First-principles data

Task: estimate the r²SCAN+rVV10 result for an N atom (in C6H15HfN2; bonded to 2 C and Hf, and to Hf of the surface; N-C 1.46 to 1.49 Å, N-Hf 2.15 Å, N-surface Hf 2.27 Å) of the adsorbed product of the step O-Hf(NEtMe)3* → O-Hf(NEtMe)(NMeCHMe)* + HNEtMe (earlier: Hf(NEtMe)4 binds at O-H and loses NEtMe as HNEtMe) on hydroxylated monoclinic HfO2(-111), with 2.3 terminal OH and 2.3 bridging OH per nm² (coverage 0.76 per nm²) (remark: the product may have lower forms).
Answer: Δz above the uppermost heavy atom of the adsorbate-free surface 0.5 Å

Task: estimate the r²SCAN+rVV10 result for an N atom (in C12H31MoN4; bonded to 2 C and Mo; N-C 1.45 Å, N-Mo 1.97 Å) of the adsorbed product of the step O-H* + Mo(NtBu)2(NMe2)2 → O-Mo(NtBu)(NHtBu)(NMe2)2* on (101)-oriented α-cristobalite SiO2 with a single-silanol surface concentration of 4.9 × 10¹⁴ cm⁻² (0.61 nm⁻² coverage) (remark: the product may have lower forms).
Answer: Δz above the uppermost heavy atom of the adsorbate-free surface 1.9 Å

Task: estimate the r²SCAN+rVV10 result for a Cl atom (bonded to Ta; Cl-Ta 2.25 Å; one of 2 alike) of intact adsorbed TaCl5 on bare Si(100), with buckled dimers (p(2×2)) (coverage 0.85 per nm²) (remark: partly dissociated, with a bond stretched by over 18%; at best metastable, as a reacted form is lower).
Answer: Δz above the uppermost heavy atom of the adsorbate-free surface 2.6 Å

Task: estimate the r²SCAN+rVV10 result for a Cl atom (bonded to Ti, and to Al of the surface; Cl-Ti 2.37 Å, Cl-surface Al 2.51 Å) of intact adsorbed TiCl4 on a-Al2O3 (7.2 F/nm²) (0.90 nm⁻² coverage) (remark: one small patch, and a learned potential made the glass; the surface is metastable, as it has a lower form; partly dissociated, with a bond stretched by over 18%; a bond of the surface opens).
Answer: Δz above the uppermost heavy atom of the adsorbate-free surface -0.9 Å

Task: estimate the r²SCAN+rVV10 result for an F atom (bonded to 2 Mo of the surface; F-surface Mo 2.09 to 2.12 Å; one of 2 alike) of reacted NF3 (split into N (on Mo) and 3 × F (on Mo)) on (110) surface of molybdenum with a 2×1 superstructure of oxygen in threefold hollows at half-monolayer coverage (0.89 nm⁻² coverage) (remark: other products may be lower).
Answer: Δz above the uppermost heavy atom of the adsorbate-free surface 0.5 Å